r²SCAN+SOC run on Au2Ag7Sn3 (space group Amm2), Al substituting for Sn (next to 6 Ag and 6 Sn), 1 in 9 finished: density of states within about 0.4 eV of the Fermi level = 0.291 states/eV per atom
PBEsol run on MgAu7Al2 (space group Fmmm), Ag substituting for Au (11-fold site), 1 in 21 finished: lattice constant a = 6.013 Å, lattice constant b = 6.025 Å, lattice constant c = 19.45 Å, mean distance from the doped site to its 11 nearest neighbours = 2.874 Å, change in volume per atom = 0.028 %
PBEsol run on MnCoGe (space group P63/mmc), (10-10) surface, 3.5 Å film finished: mean distance to the nearest neighbour = 2.361 Å, distance between the film's outermost nuclei = 2.733 Å, shortest distance between two atoms = 2.287 Å
r2SCAN run on OsFeP2 (space group Pmc21) finished: elastic Debye temperature = 505.5 K
LDA run on WAg (100) surface (space group Cmme), film thickness 9.4 Å finished: work function = 4.5 eV
PET-OMat-S (machine-learned potential) run on 2H-niobium(IV) sulfide, tungsten at the niobium position (WNb), substituted fraction x = 1/8 (remark: doubtful: it includes the strain energy of another functional's geometry) finished: substitution energy = 0.7 eV
PBEsol run on TiSi2 (space group P3212), Ag substituting for Si, 1 in 18 finished: density of states within about 0.4 eV of the Fermi level = 0.522 states/eV per atom
PBEsol run on Ba2OHI, (100) film, about 12 Å thick (on the ordered crystal's own axes) finished: ionization potential = 4.5 eV
r²SCAN+SOC run on NbRhPt3 (001) surface (space group Cmcm), film thickness 3.9 Å (remark: doubtful: it includes the strain energy of another functional's geometry) finished: surface energy = 2.4 J/m2
r²SCAN+D4 run on AsSeCl (space group P6_3mc) finished: volume = 24 Å³/atom
r2SCAN run on strontium hexafluorogermanate (SrGeF6) (space group R-3), neutral strontium vacancy (VSr), supercell of 32 atoms finished: net spin moment of the cell = 2 μB, largest spin moment on one atom = 0.218 μB
HSE06 run on MgCd2Te3 (space group Cmc21), (110) surface, 4.5 Å film finished: surface energy = 0.2 J/m2